Simulation summary

PBEsol gives a hafnium-on-gold substitution (Hf_Au) in β-Ti3Au in Pm-3n (1 in 8) a near-Fermi-level density of states (DOS, window half-width ≈ 0.4 eV) of 1.203 states/eV per atom. r2SCAN predicts that a neutral nickel-on-platinum antisite defect (Ni_Pt) in Pt2NiAgCu8 in P2/m (24-atom cell) has an average outward relaxation of the first-neighbor shell around the defect of -0.045 Å and a largest displacement of a host atom of 0.073 Å. r2SCAN+rVV10 predicts that a (110)-oriented surface of Ag2SbTe2Se in Cmc21 (12.4 Å film) (remark: doubtful: it includes the strain energy of another functional's geometry) has a γ_surf of 0.33 J/m^2. SCAN+rVV10 predicts that Pt3Te2 in R32 has a near-Fermi-level density of states (DOS, window half-width ≈ 0.2 eV) of 0.313 states/eV per atom.